DFT (LDA) gives Ge2Si3C3 [No. 6] a volume per atom of 12.6 Å³ per atom. DFT (LDA) predicts that CaYPt2 [No. 123] (uniaxial strain ε = -0.75% along [001]) has a volume per atom of 19.9 Å³ per atom. PET-MAD-S 1.6 (machine-learned potential) predicts that ordered Sr0.5Ca1.5Ag3In [No. 160] has a volume per atom of 23.6 Å³ per atom. DFT (PBEsol) gives Be6TeO5 [No. 157] a volume per atom of 9.0 Å³ per atom.